formula  space group  case  theory  remark  result
purple plague (Al2Au)  Fm-3m, cubic  (100) slab, outermost layer a half-occupied layer of Au, subsurface 2 Al  DFT-r2SCAN  -  tensile surface stress averaged over directions 0.3 N/m
ZnCu2SiSe2S2  C2, monoclinic  F incorporated on the Se sublattice  DFT-HSE06  -  transition level above valence band (+1/-1) 1.71 eV; transition level below conduction band (+1/-1) 0.35 eV
Ca2Ge7O16  P-4b2, tetragonal  antisite Ge on the Ca sublattice, at the chemical potential limit most favorable to the defect  r2SCAN with HSE06 band edges  further charges may be stable  formation energy with Fermi level at valence band top (charge +2) -2.74 eV; formation energy with Fermi level at valence band top (charge +1) -0.60 eV; formation energy with Fermi level at valence band top (charge 0) 1.57 eV
SbAs3Te6(10-3)  P21/m, monoclinic  outermost layer a half-occupied layer of Te, subsurface Te, Te and As, from the bulk band edges  r2SCAN+rVV10  -  ionization potential 4.73 eV
Zn6La2Ge3  P-62m, hexagonal  As as a dilute alloying solute  DFT-r2SCAN  it replaces Ge; with a chemical potential of -0.32 eV for the replaced atom  heat of solution from its element -0.52 eV
Zr2Ni2Sn  P4/mbm  (110) surface, ending in half a plane of Sn over Zr  DFT-r2SCAN  -  work function 4.23 eV
La0.375Y0.625VO4  I41/amd  random alloy  DFT-r2SCAN  -  mixing energy 10.3 meV/atom; interaction parameter 0.263 eV per shared site; density 4.40 g/cm³; volume above Vegard's law 0.1 %
GaN  -  defect pair of C incorporated on the N sublattice and C incorporated on the N sublattice  DFT-HSE06  -  binding energy (positive if they attract) (C_N(+1) + C_N(+1) → C_N–C_N(+2)) 2.43 eV; binding energy (positive if they attract) (C_N(-1) + C_N(0) → C_N–C_N(-1)) 0.43 eV; binding energy (positive if they attract) (C_N(-1) + C_N(-1) → C_N–C_N(-2)) -0.47 eV
MoCa2O4(010)  Pbca, orthorhombic  outermost layer O, subsurface Ca, from the bulk band edges  r2SCAN+U  -  ionization potential 4.50 eV
HfSiO4  I41/amd, tetragonal  defect pair of Ti incorporated on the Hf sublattice and a vacancy on the Hf sublattice  DFT-HSE06  -  metastable transition level above valence band (0/-1) 2.04 eV; metastable transition level below conduction band (0/-1) 5.20 eV; metastable transition level above valence band (-1/-2) 1.55 eV; metastable transition level below conduction band (-1/-2) 5.69 eV; metastable transition level above valence band (-2/-3) 2.50 eV; metastable transition level below conduction band (-2/-3) 4.74 eV
Na2(NH3)2B12H12  P-3m1  -  r2SCAN+rVV10  -  layer thickness between outermost nuclei 8.19 Å; layer strain when freed 1.4 %; layer spacing in the crystal 7.07 Å; shortest contact between layers 2.30 Å
Sr2Rh4GaSb3  P-4m2  (101) surface, ending in half a plane of Sr over RhGa  DFT-r2SCAN  -  work function 2.72 eV
Ge  -  migration of the He interstitial, neutral charge state  DFT-HSE06  -  migration barrier (in all three dimensions) 0.60 eV
Cs  Im-3m  (110) surface, ending in half a plane of Cs over Cs  DFT-r2SCAN  -  outer atoms move out from slab middle (Cs) -0.11 Å
SnCa2SrTe4(10-1)  P2/m, monoclinic  outermost layer CaSnTe2, subsurface SrCaTe2, from the bulk band edges  DFT-HSE06  -  electron affinity 2.97 eV
SnPbTe2(100)  P4/mmm, tetragonal  outermost layer a half-occupied layer of SnTe, subsurface PbTe  r2SCAN+rVV10  -  tensile surface stress averaged over directions 0.0 N/m